* Zn(C2H5)Cl* → Zn(C2H5)* + Cl* on Ir(111): harmonic transition-state theory on optB88-vdW//rev-vdW-DF2 (remark: the same calculation in rev-vdW-DF2 missed its lab check on barriers) log10 kb (s⁻¹ per site, unit coverages) at 300 °C 11.2, log10 of the fraction of gas-phase collisions with the surface that lead to reaction at 300 °C 0.0
* otherwise H-covered 4H-SiC(000-1) with bilayer steps, reaction F* + H* → HF(g) (recombinative desorption) at an atom of a step's edge and a top atom bonded to it (Si-F and C-H), 2.62 nm² cell: rev-vdW-DF2//r²SCAN+rVV10 (remark: r2SCAN+rVV10 missed its lab check on barriers; the saddle may be that of another motion) energy barrier 3.85 eV, barrier for the back reaction of the adsorbed products 0.00 eV, overall reaction barrier, maximum energy rise from any state to a subsequent state, including product desorption 4.16 eV
* atomic H adsorbed on bare Cu(100), coverage 0.99 per nm²: vdW-DF2 (remark: the same calculation in r2SCAN+rVV10 missed its lab check) Ead (negative values indicate attraction to the surface) -2.18 eV, adsorption energy relative to ½ H2 0.26 eV
* gaseous ZrCl3(NH2), name: amidotrichlorozirconium: ωB97X-D3(BJ) ZPE correction 0.766 eV, lowest harmonic frequency 43 cm⁻¹, maximum harmonic vibrational wavenumber 3654 cm⁻¹
* amorphous Si46N32C26H28 (SiCN:H, [H] = 21 at.%), reaction Si-N + H2O → Si-OH + H-N of one molecule with one Si-N bond, one site selected as typical, initial bond length 1.81 Å, attacked Si linked to 3 N and 1 C, leaving-group N to 3 Si at 113° and 121° to the bond being broken: transition-state theory on r²SCAN+rVV10 (remark: not checked against measurements; the glass is a bond-switching model; other bonds change too; this glass's gap and easiest reactions may be those of defects; may be several orders of magnitude too high; the highest of 2 saddles; rough, as the saddle's unstable mode wasn't resolved; no tunnelling or back reaction) log10 of the reaction rate constant k in s⁻¹ at 25 °C, starting from the molecular precursor state beside the bond -19.9, common logarithm of the rate per bond in s⁻¹ at sorption equilibrium with 1 bar of gas at 25 °C -22.8
* clean, 2×1-reconstructed (001) face of silicon, band of the bend of GeH bonded to three Si (2 modes per cell) at the reacting site after the step SiH4(g) → SiH3* + H* (at neighbouring atoms of two dimers in one row (bare Ge and bare Ge)), 2.4 nm² surface cell: DFT-PBEsol (remark: the product may have lower forms) intensity-weighted average harmonic wavenumber 541 cm⁻¹
* free-standing (010) slab of nonpolar orthorhombic (Pbcn) HfO2 with 8 cation layers, indexed with a = 4.9 Å, b = 5.7 Å, c = 5.2 Å, no adsorbates: PBEsol on r²SCAN+rVV10 geometries (remark: not checked against measurements) surface energy σ (mean of both faces) 1.42 J m⁻², total energy relative to the bulk m-phase (P21/c) 415.5 meV per cation, energy of the parent bulk crystal relative to the bulk monoclinic (P21/c) phase 133.1 meV per cation, absolute value of the vacuum-level discontinuity across the film 0.00 eV
* perovskite SrTiO3 with 4 Ca for Sr in 8 formula units, one quasi-random cell, (110) film clamped to the lattice of SrRuO3, space group P1, pseudocubic axes a ≤ b: PBEsol on r²SCAN+rVV10 geometries (remark: not checked against measurements; functionals give different space groups; for one orientation of the dopants) mean Born dynamical charge of titanium in the a direction 6.80 e, mean Born charge of titanium in the b direction 5.82 e, average Born effective charge of Ti along the c axis 6.69 e, mean Born dynamical charge of oxygen in the a direction -3.11 e, mean Born charge of oxygen in the b direction -2.80 e, average Born effective charge of O along the c axis -3.08 e
* gas-phase ion-pair formation e⁻ + MoOCl(OtBu) → MoCl(OtBu)⁺ + O⁻ + e⁻: ωB97M-V//ωB97X-D3(BJ) (remark: not checked against measurements) thermochemical threshold Eth(0 K) 12.32 eV
* the reaction Al(C2H5)3* → Al(C2H5)2* + C2H5* on Al/Ni-terminated NiAl(110) precovered with 5.3 C2H5 per nm², 0.94 nm² cell: rev-vdW-DF2 (remark: this method missed its lab check on clean surfaces' barriers; counts from the reactant's rearranged layer; the top may be too high, as its layer is in a higher form than the reactant's; it binds differently on the clean surface) transition-state energy relative to that on the clean surface, both referenced to the gas phase 2.13 eV
* aluminium nitride (AlN), Zr–H defect pair (Zr_Al–H_i), ground-state structure at each charge state q: DD-r²SCAN (remark: the pair may not be bound; not checked against measurements) P_min (q = +2, EF at VBM), lowest principal value of the elastic dipole tensor Pij (P > 0 for expansion) 9.9 eV, median eigenvalue of Pij for q = +2 and EF = Ev (positive = lattice expansion) 10.1 eV, maximum principal elastic dipole, charge +2, EF − E_VBM = 0 (positive for expansion) 22.2 eV
* cubic diamond (carbon), As–C defect pair (As_C–C_i), charge 0, Cs symmetry, local vibrational mode: the 3rd highest of 4 found about its light atoms: DFT-r2SCAN (remark: the defect's name may not fit its relaxed structure; the defect has a further local mode, which wasn't calculated) kinetic energy distribution (KED) fraction for the C atom in the defect 0.27, mode kinetic energy fraction on the top contributor of 3 nearby C atoms 0.20, E_kin(atom)/E_kin(mode) for one C at 1.44 Å from the defect C 0.13, fraction of the mode's kinetic energy on a nearby C atom (2nd largest contribution among 3 such atoms) 0.13, E_kin(atom)/E_kin(mode) for one C at 1.45 Å from the defect C 0.10, fraction of the mode's kinetic energy on a nearby C atom (3rd largest contribution among 3 such atoms) 0.08
* tetragonal (P42/nmc) HfO2 with Al on 18.8% of the cation sites and compensating vacancies on 4.69% of the O sites, stress-free, one quasi-random Hf26Al6O61 cell: DFT-HSE06 (remark: not checked against measurements; the tetragonal cell is distorted, and is tetragonal only on average) calculated VBM–CBM gap (counting any defect levels) 5.65 eV
* GaN (P63mc), ordered alloy with Be on 1 of 8 Ga sites, wurtzite structure, neutral Ga7BeN8 cell of symmetry P3m1, in tension along [0001], other stresses relaxed: HSE06 on r²SCAN geometries (remark: on a coarse k-mesh that may miss the band edges) HOMO–LUMO gap at the maximum r2SCAN stress (zero if the dopant introduces carriers) 0.00 eV
* cleavage of a bond to Cl in SiClOCH(CH2N(CH3)2)(CH3)* forming SiOCH(CH2N(CH3)2)(CH3)* and Cl* on δ-Ni2Si(100) with Ni termination (lattice constants b < a < c): harmonic transition-state theory on optB88-vdW//rev-vdW-DF2 (remark: the same calculation in rev-vdW-DF2 missed its lab check on barriers; the barrier may be far too high, as the path may not begin at the reactant's lowest pose) log₁₀ of the forward rate constant kf (s⁻¹) at 200 °C 7.0, log₁₀ of the forward rate constant kf (s⁻¹) at 300 °C 8.0, log₁₀ of the forward rate constant kf (s⁻¹) at 400 °C 8.7, log10 kb (s⁻¹ per site, unit coverages) at 300 °C 9.6
* adsorbed SiN(C(CH3)(NCH(CH3)2))(CH(CH3)2) on cobalt (0001): RPBE//rev-vdW-DF2 (remark: the same calculation in rev-vdW-DF2 missed its lab check) E_form using CH4, NH3, SiH4 and H2 gases as references 8.18 eV
* WO2Br adsorbed on the W (110) facet: r²SCAN+rVV10//rev-vdW-DF2 (remark: the same calculation in rev-vdW-DF2 missed its lab check) adsorption energy, with more negative values meaning stronger binding -5.82 eV, ΔE_form (ref. W(s), HBr(g), H2O(g), H2(g)) -3.87 eV
* gas-phase dissociation SiMe2(OMe)2 → SiMe(OMe)2 + CH3: CCSD(T)//ωB97X-D3(BJ) (remark: not checked against measurements) dissociation energy at 0 K 4.09 eV
* atomic H adsorbed on Mo(111): rev-vdW-DF2 q_ads (Bader) -0.44 e, ΔWF on adsorption, 1.2 nm² per adsorbate 0.01 eV, highest harmonic wavenumber of the adsorbate 1315 cm⁻¹
* XeF2 adsorbed on dried amorphous SiO2, with strained, exposed Si and 1.4 free OH per nm², coverage 0.69 per nm², reacted: split into XeF (on O) and F (on Si), 1 Xe-F bond opened: ωB97M-V//r²SCAN+rVV10 (remark: the same calculation in r2SCAN+rVV10 missed its lab check; one small patch, and a learned potential made the glass; the surface is metastable, as it has a lower form; other products may be lower) reactive adsorption energy E_ads vs. gas-phase adsorbate (more negative = stronger binding) -3.28 eV
* aqueous half-reaction [RuO4] + H2O + H⁺ + e⁻ ⇌ [RuO3(OH)(H2O)]: ωB97M-V/SMD//B3LYP-D4 with 12 explicit outer waters (remark: the method's mean absolute error on like measurements is 0.19 V; spin-contaminated) standard potential E° vs. SHE 1.55 V
* amorphous In-Ga-Zn oxide (In:Ga:Zn = 10:1:1), In atom (with a share of the trapped electrons; neighbours O at 2.07, 2.16, 2.25 and 2.55 Å; nearest metal Ga at 2.57 Å; 5.26 Å from the defect) at interstitial H (charge -1; as a hydroxyl; nearest metals In at 2.6 Å, Ga at 2.7 Å, In at 2.7 Å, In at 3.1 Å and Zn at 3.2 Å): r²SCAN ΔSCF (remark: not checked against measurements; a learned potential made the glass; metals trap two of the electrons, and in HSE06 such forms are almost never as stable as charge +1; includes a lasting rearrangement of the glass; without the cell's charged background, about 0.2 eV higher per unit of positive charge) In 3d core-level binding energy shift relative to the In average in the defect-free film -0.19 eV
* wurtzite AlN with Mg on 8.33% of the cation sites and Zr on 8.33% of the cation sites, (0001) film at +2% biaxial strain, one quasi-random Al40Mg4Zr4N48 cell: HSE06 on r²SCAN+rVV10 geometries (remark: this method missed its lab check) calculated VBM–CBM gap (counting any defect levels) 3.63 eV
* gas-phase dissociative ionization e⁻ + SnH3Et → SnH3 + C2H5⁺ + 2 e⁻: PBE0-D3(BJ)//ωB97X-D3(BJ) (remark: not checked against measurements) thermochemical threshold Eth(0 K) 10.79 eV